As on Ga's site with added H near the interface of Al2O3 on cation-terminated In0.5Ga0.5As(001), 9.3 Å inside In₀.₅Ga₀.₅As from interface 2, where its bottom cation-terminated (001) surface meets Al₂O₃ by hybrid DFT (HSE06) (remark: one site in one model; one charge is only metastable; this method missed its lab check) → 0/-1 CTL relative to the In₀.₅Ga₀.₅As VBM 0.66 eV